Compound  System  Method  Remark  Fragmentation energy into adsorbed clusters of 3 and 2 atoms [eV]
molybdenum cluster (n = 5) on a bare TiC(100) substrate  lowest form found, unreacted with the surface  r²SCAN+rVV10  this method missed its lab check; rests on an intact structure that is metastable against reacting with the surface  2.48
monolayer WS2 with an adsorbed Ru_5 cluster  lowest form found, unreacted with the surface  rev-vdW-DF2  the same calculation in r2SCAN+rVV10 missed its lab check; rests on an intact structure that is metastable against reacting with the surface  3.21